1. zinc(II) oxide (#186), B4 phase, fixed isotropic pressure 8 GPa, tensile axis [0001], all other stresses relaxed, hydrostatic state as the reference for stress and strain: r²SCAN transverse strain ε⊥ orthogonal to [2-1-10] and the load under an applied tensile strain of 15% -4.9 %, transverse strain ε⊥ orthogonal to [2-1-10] and the load under an applied tensile strain of 17.5% -5.5 %, transverse strain ε⊥ orthogonal to [2-1-10] and the load under an applied tensile strain of 20% -5.8 %, transverse strain ε⊥ orthogonal to [2-1-10] and the load under an applied tensile strain of 22.5% -5.7 %, transverse strain ε⊥ orthogonal to [2-1-10] and the load under an applied tensile strain of 23.8% -5.4 %, transverse strain ε⊥ orthogonal to [2-1-10] and the load under an applied tensile strain of 25% -3.8 %